Task: estimate the DD-PBE0 on HSE06 geometries result for In-site vanadium in bixbyite diindium trioxide (charge +1, spin 1/2, on the In site with 6 O at a mean 2.19 Å, about C2 symmetry).
Answer: net spin on all the In atoms 0.02 electrons, net spin on all the O atoms -0.02 electrons and net spin on all the V atoms 1.00 electrons

Task: estimate the DD-PBE0 on HSE06 geometries result for an In-on-P antisite (In_P) in zinc-blende indium monophosphide (charge +3, spin 1/2, about Cs symmetry) (remark: this charge is never the stable one).
Answer: net spin on all the In atoms 0.62 electrons and net spin on all the P atoms 0.38 electrons